Crystal  System  Functional  Shortest bond distance around Nb at the energetically preferred domain-wall site [angstrom]  net atomic charge of Nb from Bader analysis, most stable site at the DW [e]  d_min(Nb) in the preferred domain [angstrom]  QB(Nb), lower-energy domain [e]
Nb dopant on the Ga sublattice at the (21-30)-plane 180° domain wall in wurtzite GaN  IDB* with kinks 2.5 u.c. apart, migration step = shift of the existing kinks, q = +2, A_wall = 87 Å² per defect  r²SCAN+rVV10  1.93  2.40  1.95  2.39